Calculated properties

Compound & Case & Theory & Remark & Net s spin on the atom (in its PAW sphere) [electrons] & Net p spin on the atom (in its PAW sphere) [electrons] \\
\hline
a-In–Ga–Zn–O with cation ratio In:Ga:Zn = 1:4:1 & O atom (neighbours Ga at 1.85 Å (which has 4 O), Ga at 1.90 Å (3 O), In at 2.14 Å (6 O); 2.48 Å from the defect) at an O vacancy with one H 2.3 Å away (charge 0; as H on metal; the missing O was bonded to 1 In and 2 Ga; the metals nearest to the vacant site are Ga at 1.7 Å, Ga at 2.0 Å, In at 2.2 Å, Zn at 3.1 Å and Ga at 3.2 Å) & LAK on r2SCAN geometries & a learned potential made the glass; this form is never the stable one in HSE06 & 0.004 & 0.041 \\